{"compound": "BaCu2Sb2Se6", "space_group": "P-1", "system": "Br substituting for Se (next to 1 Cu and 2 Sb), 1 in 18", "method": "r²SCAN", "remark": "doubtful", "ΔE_sub [eV]": -0.40}
{"compound": "monoclinic ordered In0.125Ga0.875P0.125Sb0.875", "space_group": "Cm", "system": "V_Sb^0 defect (site 1 of 7), 32-atom supercell, referenced to the pure elements", "method": "rev-vdW-DF2", "remark": "doubtful: it includes the strain energy of another functional's geometry", "formation energy E_f [eV]": 1.85}
{"compound": "Pb2SSe", "space_group": "P4/nmm", "system": "(101) surface, 12.3 Å film", "method": "TASK", "CBM depth below vacuum [eV]": 2.95}
{"compound": "monoclinic TiVSi4 (titanium vanadium silicide)", "space_group": "C2/m", "system": "Vac_V^0 defect, 36-atom supercell, referenced to the pure elements", "method": "PET-OMAD-S (machine-learned potential)", "formation energy E_f [eV]": 1.85}